Simulation summary

Compound, Symmetry, Method, Result
Ti6CoIr5, Cmmm, DFT-r2SCAN, average QTAIM charge of Ti 1.51 e; average QTAIM charge of Co -0.57 e; average QTAIM charge of Ir -1.69 e
C9H6IN, P21/c, r²SCAN+rVV10, average QTAIM charge of C 0.08 e; average QTAIM charge of H 0.07 e; average QTAIM charge of N -1.30 e; average QTAIM charge of I 0.18 e